DFT results

formula; system; theory; remark; ¹⁷O quadrupole coupling constant (C_Q) [MHz]
InGaZnO4 quenched into the amorphous state at 270 K ps⁻¹; O atom (bonded to 2 In and 2 Zn at 1.98 to 2.25 Å), defect-free, quenched sample 6; HSE06 on r2SCAN geometries; "such values missed their lab check; a learned potential made the glass"; -2.53